Simulation summary

wurtzite zinc oxide, V<sub>Zn</sub>–Ag<sub>Zn</sub> pair, charge -1, atom: O with 3 Zn at 1.88 to 1.89 Å, 2.2 Å from the defect | r2SCAN | ground-state q<sub>Bader</sub>(O): -1.24 e | Bader charge difference Δq of O (defective minus pristine crystal): 0.03 e
clean (101) face of TiO<sub>2</sub> in the anatase structure, O atom (bonded to C, and to Ti of the surface; accepting an H bond from O) of intact adsorbed hexafluoroacetylacetone (enol), surface concentration Γ = 0.86 nm⁻² | r2SCAN on r2SCAN+rVV10 geometries (remark: at best metastable, as a reacted form is lower) | ground-state partial charge on O from Bader analysis: -1.17 e | Bader charge of O with the core hole (hole charge included): -0.71 e | change in adsorbate Bader electron population from the ground state to the core-hole state (overestimates electron transfer): 0.30